A (110) slab of MoTa4V (thickness: approx. 9 Å) was studied in HSE06, where its electron work function equals 4.9 eV.
Ta4Ti2SnPb (C2) was studied in r2SCAN+SOC, where its DOS within ~0.4 eV of EF equals 1.056 states/eV per atom.
Within PET-OMAD-S (machine-learned potential), a neutral vacant Pt site (site 2 of 5) in triclinic Cu6Pt5 (No. 1) (platinum-rich, 33 atoms/cell) is found to have a ΔEf of 1.4 eV.
Within r²SCAN, Zr incorporated on the Hf sublattice in rhombohedral Al4C6Hf2Nb (No. 166) (1 out of 8) is found to have a substitution energy of 0.1 eV.
A substitutional Si dopant in Au (1 out of 27) was studied in OFR2, where its DOS within ~0.4 eV of EF equals 0.321 states/eV per atom.
Within PBEsol, Ir incorporated on the Ni sublattice in trigonal In3Ni2 (No. 164) (1 out of 12) is found to have a substitution energy of 0.2 eV.
Within rVV10, tetragonal OPoTh (No. 129) is found to have a volume per atom of 26 A^3/atom.
Within r2SCAN+rVV10, a substitutional Al dopant (site 1 of 2) in graphite (C) (No. 194) (1 out of 48) (remark: doubtful: the cell's symmetry or starting geometry may have kept it from a lower structure) is found to have a length of lattice vector a of 2.493 Å, a lattice parameter c of 6.663 Å, a mean dopant-site bond length (CN = 3) of 1.725 Å and a ΔV_atom/V_atom of 3.602 %.